Computed values

According to PBE0-D3(BJ)//ωB97X-D3(BJ), the gas-phase dissociative electron attachment e⁻ + ZrCl3(NHtBu) → ZrCl2(NHtBu) + Cl⁻ (remark: not checked against measurements) has a thermochemical threshold energy at 0 K of 1.46 eV.

According to r²SCAN-D4//ωB97X-D3(BJ), the gas-phase ion-pair formation e⁻ + Hdmae → (CH3)2NCHCH2OH⁺ + H⁻ + e⁻ (parent molecule: 2-dimethylaminoethanol) (remark: not checked against measurements) has a thermochemical threshold energy at 0 K of 8.43 eV.

At the PBE0-D3(BJ)//ωB97X-D3(BJ) level, the gas-phase dissociative electron attachment e⁻ + RhCp(OH2) → Rh(OH2) + Cp⁻ (remark: not checked against measurements; a ground state's spin is unsure) shows a thermochemical threshold energy at 0 K of 1.68 eV.

At the r²SCAN-D4//ωB97X-D3(BJ) level, cleavage of the AsH2–vinyl bond upon electron attachment to the isolated molecule to give the AsH2⁻ anion and C2H3 (remark: not checked against measurements) shows a thermochemical threshold energy at 0 K of 1.65 eV.

At the r²SCAN-D4//ωB97X-D3(BJ) level, the gas-phase dissociative ionization e⁻ + WO2(OMe) → WO2⁺ + OCH3 + 2 e⁻ (remark: not checked against measurements) shows a thermochemical threshold energy at 0 K of 13.53 eV.

According to r²SCAN-D4//ωB97X-D3(BJ), the gas-phase dissociative ionization e⁻ + GeHMe3 → GeMe3 + H⁺ + 2 e⁻ (remark: not checked against measurements) has a thermochemical threshold energy at 0 K of 17.11 eV.

According to ωB97M-V//ωB97X-D3(BJ), the fragmentation of an isolated Y(SH)3 molecule into Y(SH)2⁻ and SH upon electron attachment (remark: not checked against measurements) has a thermochemical threshold energy at 0 K of 2.60 eV.

At the B2GP-PLYP-D3(BJ)//ωB97X-D3(BJ) level, the gas-phase electron–GaH2Br collision process yielding the GaH2⁺ fragment ion, a neutral Br atom and 2 free electrons (remark: not checked against measurements) shows a thermochemical threshold energy at 0 K of 10.93 eV.

At the r²SCAN-D4//ωB97X-D3(BJ) level, the gas-phase ion-pair formation e⁻ + Ru(C6H6)(cod) → Ru(C6H6)⁻ + cod⁺ + e⁻ (cod: 1,5-cyclooctadiene) (remark: not checked against measurements) shows a thermochemical threshold energy at 0 K of 11.43 eV.

According to B2GP-PLYP-D3(BJ)//ωB97X-D3(BJ), the LaCl2 + H⁻ channel of DEA to gaseous LaHCl2 (remark: not checked against measurements) has a thermochemical threshold energy at 0 K of 2.22 eV.

At the r²SCAN-D4//ωB97X-D3(BJ) level, the gas-phase dissociative ionization e⁻ + Co(CO)2(NO)(NH3) → Co(CO)2(NO)⁺ + NH3 + 2 e⁻ (remark: not checked against measurements) shows a thermochemical threshold energy at 0 K of 9.21 eV.

At the PBE0-D3(BJ)//ωB97X-D3(BJ) level, the gas-phase dissociative electron attachment e⁻ + Al(NCO) → Al + NCO⁻ (remark: not checked against measurements) shows a thermochemical threshold energy at 0 K of 1.77 eV.

According to r²SCAN-D4//ωB97X-D3(BJ), the SiH2F + Br⁻ channel of DEA to gaseous SiH2FBr (remark: not checked against measurements) has a thermochemical threshold energy at 0 K of 0.74 eV.

According to B2GP-PLYP-D3(BJ)//ωB97X-D3(BJ), the gas-phase dissociative ionization e⁻ + BMeEt → BEt + CH3⁺ + 2 e⁻ (remark: not checked against measurements) has a thermochemical threshold energy at 0 K of 13.06 eV.

According to B2GP-PLYP-D3(BJ)//ωB97X-D3(BJ), the dissociative attachment process e + ZrClI → Cl + ZrI⁻ in the gas phase (remark: not checked against measurements; spin-contaminated) has a thermochemical threshold energy at 0 K of 4.21 eV.

At the r²SCAN-D4//ωB97X-D3(BJ) level, the gas-phase dissociative electron attachment e⁻ + S2Cl2 → SSCl + Cl⁻ (parent molecule: disulfur dichloride) (remark: not checked against measurements) shows a thermochemical threshold energy at 0 K of -1.44 eV.

At the PBE0-D3(BJ)//ωB97X-D3(BJ) level, the gas-phase dissociative ionization e⁻ + AuMe2 → AuMe⁺ + CH3 + 2 e⁻ (remark: not checked against measurements) shows a thermochemical threshold energy at 0 K of 10.45 eV.

According to r²SCAN-D4//ωB97X-D3(BJ), the gas-phase dissociative ionization e⁻ + HfCp2Me2 → HfCpMe2 + Cp⁺ + 2 e⁻ (remark: not checked against measurements) has a thermochemical threshold energy at 0 K of 12.45 eV.

At the r²SCAN-D4//ωB97X-D3(BJ) level, the O⁻ + PI2⁺ ion-pair channel of gas-phase POI2 under electron impact (remark: not checked against measurements) shows a thermochemical threshold energy at 0 K of 11.68 eV.

According to PBE0-D3(BJ)//ωB97X-D3(BJ), the process AlBrI2(g) + e⁻ → AlBrI(g) + I⁺(g) + 2e⁻ (remark: not checked against measurements) has a thermochemical threshold energy at 0 K of 13.67 eV.

At the B2GP-PLYP-D3(BJ)//ωB97X-D3(BJ) level, the fragmentation of an isolated Pb(OH)4 molecule into Pb(OH)3⁻ and OH upon electron attachment (remark: not checked against measurements) shows a thermochemical threshold energy at 0 K of -1.31 eV.

According to CCSD(T)//ωB97X-D3(BJ), the gas-phase electron–RuClBr collision process yielding the RuCl⁺ fragment ion, a neutral Br atom and 2 free electrons (remark: not checked against measurements) has a thermochemical threshold energy at 0 K of 11.61 eV.

At the ωB97M-V//ωB97X-D3(BJ) level, the dissociative attachment process e + ReO2F3 → O + ReOF3⁻ in the gas phase (remark: not checked against measurements; far from the other functionals) shows a thermochemical threshold energy at 0 K of 2.37 eV.

According to CCSD(T)//ωB97X-D3(BJ), the gas-phase electron–AlOF2 collision process yielding the AlF2⁺ fragment ion, a neutral O atom and 2 free electrons (remark: not checked against measurements) has a thermochemical threshold energy at 0 K of 13.18 eV.

According to r²SCAN-D4//ωB97X-D3(BJ), the gas-phase dissociative ionization e⁻ + In(allyl)2 → In(allyl)⁺ + allyl + 2 e⁻ (remark: not checked against measurements) has a thermochemical threshold energy at 0 K of 7.09 eV.

At the ωB97M-V//ωB97X-D3(BJ) level, e + Si(SiCl3)Cl2 → SiCl3 + SiCl2+ + 2e (dissociative ionization, gas phase) (remark: not checked against measurements) shows a thermochemical threshold energy at 0 K of 11.04 eV.

At the PBE0-D3(BJ)//ωB97X-D3(BJ) level, the gas-phase dissociative electron attachment e⁻ + W(CO)4(CNMe) → W(CO)4⁻ + CNMe (CNMe: methyl isocyanide) (remark: not checked against measurements) shows a thermochemical threshold energy at 0 K of 0.22 eV.

At the B2GP-PLYP-D3(BJ)//ωB97X-D3(BJ) level, the gas-phase electron–NbOBr3 collision process yielding the NbBr3⁺ fragment ion, a neutral O atom and 2 free electrons (remark: not checked against measurements) shows a thermochemical threshold energy at 0 K of 15.37 eV.

At the ωB97M-V//ωB97X-D3(BJ) level, the gas-phase dissociative ionization e⁻ + EtPO3H2 → CH3CH2P(O)OH + OH⁺ + 2 e⁻ (parent molecule: ethylphosphonic acid) (remark: not checked against measurements) shows a thermochemical threshold energy at 0 K of 18.10 eV.

According to ωB97M-V//ωB97X-D3(BJ), the gas-phase dissociative electron attachment e⁻ + PdH(acac) → PdH + acac⁻ (acac: acetylacetonato) (remark: not checked against measurements) has a thermochemical threshold energy at 0 K of -0.30 eV.

According to B2GP-PLYP-D3(BJ)//ωB97X-D3(BJ), the gas-phase dissociative electron attachment e⁻ + TaF5(PMe3) → TaF5⁻ + PMe3 (remark: not checked against measurements) has a thermochemical threshold energy at 0 K of 0.29 eV.

At the ωB97M-V//ωB97X-D3(BJ) level, the gas-phase dissociative ionization e⁻ + Sn(iPr)(NMe2)2 → Sn(iPr)(NMe2)⁺ + NMe2 + 2 e⁻ (remark: not checked against measurements) shows a thermochemical threshold energy at 0 K of 8.35 eV.